First-principles data

At the r²SCAN level, hexagonal Laves phase Os2Pu shows a DOS within ~0.4 eV of E_F of 1.273 states/eV per atom, a spin polarization near the Fermi level of 37.45 % and a largest single-site spin moment (m_max) of 4.575 μ_B. According to PET-OMat-S (machine-learned potential), W3S5Se (P3m1) (remark: doubtful: it includes the strain energy of another functional's geometry) has a formation enthalpy of -0.76 eV atom⁻¹. At the r²SCAN level, TaInO4 (Cmcm) shows a calculated minimum direct band gap of 3.990 eV. According to HSE, Cd4S3Se (Pm) (+1.5% [100]/[001] shear strain) has an average nearest-neighbor distance ⟨d_NN⟩ of 2.562 angstrom, a minimum distance from Se to its nearest neighbors of 2.632 angstrom and a distance from selenium to the furthest atom in its first coordination sphere of 2.659 angstrom. According to GW (G₀W₀@r2SCAN), C8H18N2O4 (C2/m) has a calculated VBM–CBM gap of 8.26 eV. According to r2SCAN+D3(BJ), C14H10N4S4 (C2/m) (uniaxially strained by -1.2% along [001]) has a unit-cell parameter a of 27.59 angstrom, a cell parameter along the b axis of 3.247 angstrom, a cell length c of 7.842 angstrom, a density ρ of 1.740 g/cc, an average nearest-neighbor distance ⟨d_NN⟩ of 1.203 angstrom and a minimum distance from H to its nearest neighbors of 1.022 angstrom. According to MS1, BePb5S3Se3 (P3m1) (cell parameters taken from Hg5BeS3Se3) has a calculated VBM–CBM gap of 0.66 eV. At the MACE-MPA-0 (machine-learned potential) level, GaPbAg2La4 (R-3m) (uniaxially strained by +1.2% along [11-20]) shows a V/N of 28.9 Å3/atom. According to MEAM (force field), Mn3Ni7 (C2/m) (remark: not the ground state) has a polycrystalline shear modulus in the Voigt-Reuss-Hill approximation of 68.09 GPa, a Hill-averaged Young's modulus of 180.6 GPa, a Poisson's ratio (Hill) of 0.326, a speed of sound (longitudinal, polycrystalline) of 5.601 km s⁻¹, a polycrystalline transverse sound velocity of 2.846 km s⁻¹ and a Θ_D (elastic) of 422.3 K. According to r²SCAN, rocksalt GaAs (Fm-3m) (cell parameters taken from GaP) has an average nearest-neighbor distance ⟨d_NN⟩ of 2.559 angstrom and an average of the 6 shortest interatomic distances from the As site of 2.559 angstrom. According to r²SCAN, ZnPt2Co (P4mm) has a V/N of 13.8 Å3/atom. According to PET-OMat-S (machine-learned potential), In2BiTe (P4/mmm) has a bulk modulus of 33 GPa. At the MACE-MPA-0 (machine-learned potential) level, Ga2CoGd (Cmmm) (remark: without LO-TO splitting) shows a top zone-centre optical mode of 266 cm-1. At the vdW-DF-cx level, In2Mg (I4/mmm) shows a DOS within ~0.2 eV of E_F of 0.442 states/eV per atom and a Fermi-surface average of v_F of 11.11 10⁵ m/s. According to PET-OMat-S (machine-learned potential), NaGeBi (P63mc) has a polycrystalline shear modulus in the Voigt-Reuss-Hill approximation of 10.74 GPa, a Hill-averaged Young's modulus of 27.87 GPa, a c11 of 49.22 GPa, a c12 of 16.35 GPa, a c13 of 12.98 GPa and a c33 of 30.07 GPa. At the mTASK level, YAl2GaN4 (Cmmm) (remark: doubtful) shows a hole conductivity effective mass (directional harmonic mean) of 0.593 m0. At the GGA-PBEsol level, ZnCd2Mg3Se6 (P3m1) shows a calculated VBM–CBM gap of 1.06 eV. According to HSE, Zn3Au4La (P4/mmm) (remark: without LO-TO splitting) has a top zone-centre optical mode of 191 cm-1. According to SevenNet-0 (machine-learned potential), Cu15Ni (P-6m2) has a c44 of 37.52 GPa, a Poisson's ratio (Hill) of 0.369, a speed of sound (longitudinal, polycrystalline) of 4.687 km s⁻¹, a polycrystalline transverse sound velocity of 2.136 km s⁻¹ and a Θ_D (elastic) of 315.7 K. According to HSE06+D3(BJ), C10H6Ga2F4N4 (C2/m) (uniaxially strained by +1.5% along [001]) has a calculated minimum direct band gap of 5.043 eV. At the HSE03 level, InSiTe3 (P-31m) (+3% [11-20]/[1-100] shear strain) shows a calculated minimum direct band gap of 1.062 eV and a median energy of optical excitations of 3.820 eV. At the GGA-PBEsol level, SnGeSi4N8 (I-4) shows a frequency of the lowest Γ-point optical mode (negative values denote imaginary frequencies) of 141.3 cm-1. According to r²SCAN, zincblende SnGe has a DOS within ~0.2 eV of E_F of 0.014 states/eV per atom, a polycrystalline shear modulus in the Voigt-Reuss-Hill approximation of 36.18 GPa, a Hill-averaged Young's modulus of 88.90 GPa, a structural energy difference relative to the P21 form of -125.9 meV per atom, a Poisson's ratio (Hill) of 0.229 and a calculated Vickers hardness (empirical relation) of 5.463 GPa. According to r²SCAN, PbCaSeO6 (P312) has a density ρ of 5.875 g/cc, an average nearest-neighbor distance ⟨d_NN⟩ of 1.921 angstrom, a unit-cell parameter a of 5.272 angstrom, a cell length c of 4.959 angstrom and an average of the 6 shortest interatomic distances from the Pb site of 2.163 angstrom.